First-principles data

| compound | space group | case | method | remark | result |
|---|---|---|---|---|---|
| RuSi | Pm-3m | in compression along [111], other stresses relaxed | r²SCAN | not checked against measurements; approximate; only a few wavevectors were tested | σ_true at first loss of stability (by phonon softening) 70.3 GPa; compressive strain (L0 − L)/L0 at the first loss of stability 11.5 % |
| orthorhombic ZrSi2 | #63 | C49 structure, axes c < a < b, in tension along [100], other stresses relaxed | r²SCAN | not checked against measurements; approximate; only a few wavevectors were tested | σ_true at first loss of stability (by phonon softening) 15.8 GPa; tensile engineering strain at first instability 9.5 % |
| cubic FeAl | #221 | in shear on (112) along [-1-11], other stresses relaxed | r²SCAN | not checked against measurements; a lower, probably false magnetic state was set aside; run without spin, though a magnetic state lies lower at the highest stress; approximate; only a few wavevectors were tested | σ_true at first loss of stability (by phonon softening) 6.63 GPa; critical engineering shear strain γc for the first lattice instability 7.9 % |
| cubic NiAl | #221 | under a constant hydrostatic pressure of 4 GPa, in shear on (110) along [001], other stresses relaxed, stress and strain counted from the hydrostatic state | r²SCAN | not checked against measurements; approximate; only a few wavevectors were tested | σ_true at first loss of stability (by phonon softening) 19.3 GPa; critical engineering shear strain γc for the first lattice instability 19.0 % |
| cubic HfC | #225 | in tension along [110], other stresses relaxed | r²SCAN | not checked against measurements; approximate; only a few wavevectors were tested | σ_true at first loss of stability (by phonon softening) 48.3 GPa; tensile engineering strain at first instability 15.1 % |
| hexagonal TaSi2 | #180 | C40 structure, in tension along [0001], other stresses relaxed | r²SCAN | not checked against measurements; approximate; only a few wavevectors were tested | σ_true at first loss of stability (by phonon softening) 36.5 GPa; tensile engineering strain at first instability 15.8 % |
| cubic NbC | #225 | in tension along [110], other stresses relaxed | r²SCAN | not checked against measurements; approximate; only a few wavevectors were tested | σ_true at first loss of stability (by phonon softening) 32.9 GPa; tensile engineering strain at first instability 8.5 % |